Calculated properties

At the hybrid DFT (HSE06) level, Au on Sc's site in cubic Sc2O3 (Ia-3) (on the 24d site with 6 O neighbours at a mean 2.12 Å) (remark: a charge may not be stable) shows a zero-phonon transition energy for hole capture by the q = -1 defect of 3.14 eV, a reorganization energy for hole capture by the q = -1 defect of 1.32 eV, a mean phonon energy Eph for capture of a hole by the -1 charge state of 63 meV, a lower-bound estimate of the Huang–Rhys parameter S for hole trapping in charge state -1 of 20.8, a classical barrier for nonradiative hole capture in charge state -1 of 0.63 eV and a luminescence band maximum for radiative capture of a hole by the defect with charge -1 of 1.82 eV.
At the r2SCAN with HSE06 band edges + a polaron self-interaction correction level, the Sr(Si) defect in Si2CN4 (Aea2) shows a zero-phonon energy for electron capture at a centre of charge -1 of 3.33 eV, a lattice reorganization energy λ (e⁻ capture, initial q = -1) of 0.98 eV, an average phonon energy for electron capture in charge state -1 of 93 meV, a configuration-coordinate crossing-point barrier for electron capture by the -1 charge state of 1.42 eV and a spectral width of the emission at T = 300 K (e⁻ capture, initial q = -1) of 0.73 eV.